Computed values

a-Al2O3/Cr3Ir interface by r2SCAN with HSE06 band edges (remark: a learned potential made the glass; doubtful) → p-type Schottky barrier 4.021 eV
Nb3Ga on amorphous HfO2 by r2SCAN with HSE06 band edges (remark: a learned potential made the glass; doubtful) → p-type Schottky barrier 4.077 eV
a-SiO2/NbY interface by r2SCAN with HSE06 band edges (remark: a learned potential made the glass; doubtful) → p-type Schottky barrier 6.111 eV
a-ZrO2/crystalline W3HfN4 interface, interfacial oxygen 7 nm⁻² by r2SCAN with HSE06 band edges (remark: a learned potential made the glass; doubtful) → p-type Schottky barrier 3.231 eV
a-HfO2/crystalline TiW interface, interfacial oxygen 4.5 nm⁻² by r2SCAN with HSE06 band edges (remark: a learned potential made the glass; doubtful) → p-type Schottky barrier 4.25 eV
a-HfO2/crystalline Ta3Lu interface, interfacial oxygen 4.5 nm⁻² by r2SCAN with HSE06 band edges (remark: a learned potential made the glass; doubtful) → p-type Schottky barrier 4.293 eV
a-Al2O3/crystalline NiW interface, interfacial oxygen 7 nm⁻² by r2SCAN with HSE06 band edges (remark: a learned potential made the glass; doubtful) → p-type Schottky barrier 3.463 eV
crystalline MoAlC2 on amorphous HfO2 with 7 O/nm² between them by r2SCAN with HSE06 band edges (remark: a learned potential made the glass; doubtful) → p-type Schottky barrier 3.978 eV
a-HfO2/Mo3Ba interface by r2SCAN with HSE06 band edges (remark: a learned potential made the glass; doubtful) → p-type Schottky barrier 4.587 eV
a-HfSiO4/crystalline Pt3Cd interface, interfacial oxygen 7 nm⁻² by r2SCAN with HSE06 band edges (remark: a learned potential made the glass; doubtful) → p-type Schottky barrier 2.823 eV
a-ZrO2/LuZr interface by r2SCAN with HSE06 band edges (remark: a learned potential made the glass; doubtful) → p-type Schottky barrier 4.272 eV
a-HfO2/largely disordered Lu interface, interfacial oxygen 4.5 nm⁻² by r2SCAN with HSE06 band edges (remark: a learned potential made the glass; doubtful) → p-type Schottky barrier 4.568 eV